Calculated properties

| compound | space group | theory | net magnetization [μB per atom] |
|---|---|---|---|
| monoclinic Ag5FeO8Si2 | C2 | PBE+U | 0.31 |